{"compound": "gas-phase dissociative electron attachment e⁻ + Hf(vinyl)(OMe)3 → Hf(OMe)3 + C2H3⁻", "method": "PBE0-D3(BJ)//ωB97X-D3(BJ)", "remark": "not checked against measurements", "0 K thermochemical limit for the reaction [eV]": 3.09}
{"compound": "the reaction cyclo[CCCHCHCHCH]* → CCHCHCHCHC* on Si-terminated C54-TiSi2(111)", "method": "optB88-vdW//rev-vdW-DF2", "remark": "not checked against measurements", "reaction energy relative to isolated adsorbed species, without coadsorbate interactions [eV]": 0.99}
{"compound": "an isolated pair of neutral K and Ba atoms", "system": "lowest electronic state found, classical scattering by the repulsive part of the potential, by centre-of-mass energy", "method": "scalar-relativistic CCSD(T)", "remark": "not checked against measurements", "MTCS at 100 eV [Å²]": 5.28, "MTCS at 300 eV [Å²]": 3.04, "MTCS at 1000 eV [Å²]": 1.48, "MTCS at 3000 eV [Å²]": 0.725}
{"compound": "amorphous In-Ga-Zn oxide (In:Ga:Zn = 5:1:6)", "system": "In atom (with a share of the trapped electrons; neighbours O at 2.08, 2.12 and 2.17 Å; nearest metal Zn at 2.58 Å; 1.5 Å from the defect) at an O vacancy (charge 0; the missing O was bonded to 1 In and 3 Zn; nearest metals In at 1.5 Å, Zn at 1.8 Å, Zn at 1.9 Å, Zn at 2.6 Å and Zn at 3.0 Å)", "method": "r2SCAN", "remark": "a learned potential made the glass", "additional s electron count in the atom's sphere compared with its defect-free value": 0.12}
{"compound": "cleavage of the MoCl2Br–Br bond in gas-phase MoCl2Br2", "method": "PBE0-D3(BJ)//ωB97X-D3(BJ)", "remark": "not checked against measurements", "bond strength (BDE, 0 K) [eV]": 2.86}
{"compound": "amorphous In-Ga-Zn oxide (In:Ga:Zn = 4:1:1)", "system": "Ga atom (bonded to 5 O; 3.75 Å from the defect) at interstitial H (charge -1; as a hydroxyl; nearest metals Zn at 2.3 Å, In at 2.5 Å, In at 2.6 Å, In at 2.6 Å and In at 2.8 Å)", "method": "HSE06 on r²SCAN geometries", "remark": "such values missed their lab check; a learned potential made the glass; it may ionize in a larger cell; metals trap two of the electrons, and in HSE06 such forms are almost never as stable as charge +1", "⁷¹Ga quadrupolar coupling constant C_Q [MHz]": -21.3}
{"compound": "the reaction CCCCC* → CCC* + C2* on Si-terminated tetragonal MoSi2(112)", "method": "RPBE//rev-vdW-DF2", "remark": "the surface itself rearranges", "ETS − EIS, with the adsorbed reactant as initial state [eV]": 1.94}
{"compound": "SiOH/Ru(0001) adsorption system", "method": "rev-vdW-DF2", "sum of net atomic Bader charges over the adsorbate [e]": 0.48, "work-function difference between the surface with and without the adsorbate, one adsorbate per 1.02 nm² [eV]": -0.29, "wavenumber of the stiffest harmonic adsorbate mode [1/cm]": 3712}